Calculated properties

r2SCAN meta-GGA predicts that cubic Rh (#225) (stretched along [100] with all other stress components relaxed to a constant 2 GPa hydrostatic tension, stress and strain in excess of their hydrostatic values) (remark: run without spin, though a magnetic state lies lower at the highest stress) has a distance between the Rh-Rh neighbours that the load stretches most (at 0% tensile strain) of 2.694 Å, a distance between the Rh-Rh neighbours that the load stretches most (at 1% tensile strain) of 2.703 Å, a distance between the Rh-Rh neighbours that the load stretches most (at 2.5% tensile strain) of 2.718 Å, a distance between the Rh-Rh neighbours that the load stretches most (at 5% tensile strain) of 2.744 Å, a distance between the Rh-Rh neighbours that the load stretches most (at 7.5% tensile strain) of 2.772 Å and a distance between the Rh-Rh neighbours that the load stretches most (at 10% tensile strain) of 2.801 Å.